DFT results

Task: estimate the B3LYP-D4/C-PCM with 12 explicit outer waters result for [Zn(NH$_3$)(OH)(H$_2$O)$_4$]⁺ in aqueous solution (octahedral, S = 0).
Answer: d$_{av}$(Zn–N$_{ammine}$) 2.095 Å, average zinc–hydroxide bond distance 2.017 Å, Zn–water bond distance (avg.) 2.237 Å, number of hydrogen bonds accepted from the solute by outer-shell water molecules 9 and number of HOH···solute hydrogen bonds from the outer waters 4